First-principles data

| Crystal | Symmetry | Method | Result |
|---|---|---|---|
| CaNd3Te4 | R-3m | DFT (r2SCAN) | V/N 32 Å3/atom |
| Sc2Au3Ga5 | Cmc21 | DFT-PBEsol | room-temperature resistivity 35 μΩ·cm |